| compound | symmetry | system | method | result |
|---|---|---|---|---|
| In7AlP8 | F-43m | - | PBEsol | electron effective mass 0.07 electron masses |
| HfSnO | P3m1 | - | rVV10 | density of states within about 0.2 eV of the Fermi level 0.295 states/eV per atom; mean Fermi velocity 7.056 10⁵ m/s |
| cubic Li₂PdSb | F-43m | - | PBEsol | volume 15.6 Å³ per atom |
| ZnAu2Sn | Fm-3m | on the lattice of MgAu2Sn | HSE06 | calculated band gap 0.00 eV |
| orthorhombic InGa₂Al₃P₆ | Pmm2 | - | GFN1-xTB (tight binding) | shear modulus (Hill average) 34.98 GPa; Young's modulus (Hill average) 90.10 GPa; Poisson's ratio (Hill average) 0.288; Vickers hardness (empirical estimate) 5.281 GPa; longitudinal speed of sound in a polycrystal 6.047 km/s; transverse speed of sound in a polycrystal 3.300 km/s |
| orthorhombic Ti₂Mo | Cmcm | - | vdW-DF3-opt2 | density of states within about 0.2 eV of the Fermi level 1.280 states/eV per atom |
| In4GaSb5 | Imm2 | +2.4% biaxial strain in the (001) plane, other dimensions held | r2SCAN | energy relative to the unstrained cell 11.34 meV/atom; mean in-plane stress, positive in tension 2.134 GPa |
| monoclinic In₂Ga₄AsP₃Sb₂ | C2 | - | LMBJ | calculated band gap 0.75 eV |